| crystal | symmetry | case | functional | remark | result |
|---|---|---|---|---|---|
| gallium arsenide | F-43m | C replacing Ga at the coherent twin interface with (111) twin plane, polar rotation twin boundary, defect charge +1, with respect to the same defect in the bulk on the lower-energy side | HSE06 on r²SCAN geometries (VASP) | not checked against measurements; uncertain by about 0.005 eV from the potential step across the fault | site energy (1.2 Å from the fault's middle towards the anion face, in hexagonal stacking) 0.026 eV; site energy (2.0 Å from the fault's middle towards the cation face, in cubic stacking) -0.037 eV |
| gallium phosphide | F-43m | V_P at the (111) CTB (coherent twin boundary), polar rotation twin boundary, defect charge +1, with respect to the same defect in the bulk on the lower-energy side | PBEsol on rescaled r²SCAN geometries (VASP) | not checked against measurements; uncertain by about 0.005 eV from the potential step across the fault | site energy (1.2 Å from the fault's middle towards the cation face, in hexagonal stacking) -0.018 eV; site energy (2.0 Å from the fault's middle towards the anion face, in cubic stacking) -0.047 eV |
| ruthenium | P6_3/mmc | foreign Si atom on the (0001) crystal face, (01-19) vicinal, no reconstruction, terraces averaging 10.5 Å in width separated by alternating A- and B-type steps, for the close-packed A-step with a square microfacet, coverage of one Si per 8.1 Å of step, with respect to Si replacing a first-layer Ru atom in the middle of the terrace | r²SCAN+rVV10 on rescaled PBEsol geometries | not checked against measurements | site energy (in place of a step-edge Ru atom) -0.41 eV; site energy (in place of a top-layer Ru atom at the step's foot) 0.50 eV; site energy (attached to the step as an adatom, with the extra Ru atom at the bulk's energy) -0.36 eV; site energy (as an adatom on the terrace, with the extra Ru atom at the bulk's energy) 0.80 eV |
| gallium antimonide | F-43m | Sb-site vacancy at the (110)-plane antiphase boundary, q = +1, with respect to the same defect in the bulk | r²SCAN (VASP) | not checked against measurements | site energy (1.2 Å from the fault's middle, beside 3 Ga and 1 Sb) -0.740 eV; site energy (3.2 Å from the fault's middle, beside 4 Ga) -0.030 eV; site energy (5.4 Å from the fault's middle, beside 4 Ga) -0.016 eV |
| indium phosphide | F-43m | Ti substituting for In at an intrinsic stacking fault (ISF) on (111), q = +1, with respect to the same defect in the bulk on the polar fault's low-energy side | r²SCAN (VASP) | not checked against measurements; uncertain by about 0.005 eV from the potential step across the fault | site energy (0.4 Å from the fault's middle towards the cation face, in hexagonal stacking) -0.027 eV; site energy (3.0 Å from the fault's middle towards the anion face, in hexagonal stacking) -0.011 eV; site energy (3.9 Å from the fault's middle towards the cation face, in cubic stacking) -0.003 eV; site energy (10.7 Å from the fault's middle towards the cation face, in cubic stacking) 0.001 eV |
| Ge | Fd-3m | Pb on Ge's site at the extrinsic stacking fault on (111), charge 0, relative to its site in the bulk | HSE06 on r²SCAN geometries (VASP) | not checked against measurements | site energy (1.2 Å from the fault's middle, in cubic stacking) -0.002 eV; site energy (2.0 Å from the fault's middle, in hexagonal stacking) -0.043 eV; site energy (4.5 Å from the fault's middle, in hexagonal stacking) -0.043 eV |
| SiC | P63mc | Sb on Si's site at the quadruple Shockley stacking fault (4,4) on (0001), 4H polytype, Zhdanov numbers counted towards the Si face, charge +1, relative to its hexagonal site in the bulk on the polar fault's lower-energy side | r²SCAN (VASP) | not checked against measurements; uncertain by about 0.01 eV from the potential step across the fault | site energy (0.9 Å from the fault's middle towards the anion face, in hexagonal stacking) 0.129 eV; site energy (1.6 Å from the fault's middle towards the cation face, in cubic stacking) 0.147 eV; site energy (3.5 Å from the fault's middle towards the anion face, in cubic stacking) 0.122 eV; site energy (4.1 Å from the fault's middle towards the cation face, in cubic stacking) 0.177 eV; site energy (13.5 Å from the fault's middle towards the anion face, in cubic stacking) 0.025 eV |
| silicon | P6_3/mmc | Si-site S substitution at the I3 (T2) fault lying in the (0001) plane, q = 0, with respect to the same defect in the bulk | HSE06 on r²SCAN geometries (VASP) | not checked against measurements | site energy (1.2 Å from the fault's middle, in hexagonal stacking) 0.118 eV; site energy (2.0 Å from the fault's middle, in cubic stacking) -0.008 eV |